compound & space group & case & theory & remark & result \\
\hline
RhAuCu$_{4}$ & F-43m & neutral antisite Au on the Cu sublattice (AuCu), 24-atom host supercell & DFT (r2SCAN) & - & mean outward relaxation of the nearest neighbours around the defect 0.073 Å; maximum atomic displacement in the host lattice 0.087 Å \\
delafossite PdCoO$_{2}$(11-20) surface & - & 7.0 Å slab & PET-OMat-S (machine-learned potential) & - & E$_{surf}$ 1.25 J m-2 \\
Ta$_{6}$WMo$_{5}$(001) surface & Immm & 6.8 Å slab & hybrid DFT (HSE06) & - & electronic density of states near the Fermi level (within about 0.2 eV) 0.859 states/eV per atom \\
Mn$_{2}$Co$_{3}$Ge & Cmmm & - & DFT (PBEsol) & - & formation enthalpy -0.14 eV/atom \\
Cs$_{2}$TlTiBr$_{6}$ & I4/mmm & Br-site I (IBr), 1/18 substitution & DFT (r2SCAN) & doubtful: it includes the strain energy of another functional's geometry & substitutional energy 0.11 eV \\
hcp ruthenium(10-11) surface & P6$_{3}$/mmc & 10.2 Å slab & DFT (LDA) & doubtful: it includes the strain energy of another functional's geometry & E$_{surf}$ 3.52 J m-2 \\
ordered Ge$_{0.5}$Si$_{6.5}$C & Cm & - & GFN1-xTB (tight binding) & - & electronic density of states near the Fermi level (within about 0.4 eV) 0.188 states/eV per atom \\
CdHgSSe & Pmn21 & (100) surface, 6.3 Å film & DFT (r2SCAN) & - & E$_{surf}$ 0.28 J m-2 \\